## Ho2CF2 [#164]
r2SCAN results
band strength A of the most intense infrared absorption: 2326 km/mol per formula unit
volume-normalized sum of all IR mode intensities: 74.89 km/mol per Å³
strength of the most intense infrared absorption line normalised to the summed strength of all lines: 44 %
ω_max(Γ) without LO-TO splitting: 563 cm^-1